Computed values

With PBEsol, we obtain for S4TiZr (I-4m2) (+1% (110) biaxial strain) an elastic strain energy of 0.777 meV atom⁻¹ and a mean in-plane stress σ∥ (positive = tensile) of 0.712 GPa.
Calculations on S2ScTa (P-3m1) (+4.5% (11-20) biaxial strain) with PBE yield an atomic volume of 17.2 Å^3/atom.
With PBE, we obtain for Ga4Mn (Im-3m) (uniaxially strained by -3% along [110], zero transverse strain) a ⟨dNN⟩ of 2.403 Å, a shortest Ga nearest-neighbour distance of 2.383 Å and a largest Ga–ligand distance in the first coordination shell of 2.432 Å.
Calculations on TlInV2O6 (R-3) (R-3 order with 0% unlike pairs) with PBEsol yield a configurational energy (R3 ordering taken as zero) of 14.46 meV atom⁻¹.
Calculations on CuF4Na2 (P2_1/c) (uniaxially strained by +3% along [010], zero transverse strain) with PBE yield a magnetization M of 0.14 Bohr magnetons per atom.
With PBE, we obtain for NbO4Y (P-4m2) (remark: without LO-TO splitting) a highest Γ-point phonon frequency of 627 cm^-1. As measured, NbO4Y (M fergusonite (monoclinic), C2/c) has a highest zone-centre phonon of 832 cm⁻¹ (Raman-active modes only, Raman spectroscopy).
Calculations on HfO6Sr2Ti (P4/mmm) (at 3 GPa) with PBEsol (remark: doubtful) yield an electron effective mass of 0.63 m_e.
With PET-MAD-S 1.6 (machine-learned potential), we obtain for GaIn6SeTe6 (R3m) an atomic volume of 29.0 Å^3/atom.
With Tersoff (force field), we obtain for Ge3Si7 (Cm) (+3% shear strain between [001] and [010]) an elastic strain energy of 2.814 meV atom⁻¹ and a shear stress component of 1.445 GPa.
With PBE, we obtain for ScInN2 (R-3m) an atomic volume of 12.3 Å^3/atom.
With PET-MAD-S 1.6 (machine-learned potential), we obtain for PbSn2Te3 (P-3m1) an atomic volume of 33.5 Å^3/atom.
Calculations on InO6Sr2V (Fm-3m) (shear strain of +2.25% between the [110] and [001] directions) with PW91 yield a hole conductivity effective mass (directional harmonic mean) of 1.271 m_e.
Calculations on CrN (P-6m2) (shear strain of +3.38% between the [1-100] and [11-20] directions) with LDA yield a density of states within about 0.2 eV of the Fermi energy of 0.636 states/eV per atom, a mean Fermi speed of 3.604 10⁵ m/s, an elastic strain energy of 7.898 meV atom⁻¹ and a shear stress component of 9.742 GPa.
With PBE, we obtain for Al3As2InP2 (Pm) (+2.4% (001) biaxial strain) a largest Al–ligand distance in the first coordination shell of 2.508 Å and a lattice strain Δd/d0 of the (001) planes of -1.190 %.
With CHGNet 0.3.0 (machine-learned potential), we obtain for FeLa2LiO6 (R-3) (+2.4% (0001) biaxial strain) an atomic volume of 12.1 Å^3/atom.
Calculations on GeSi (P6_3/mmc) with PBEsol yield a bulk modulus of 81 GPa.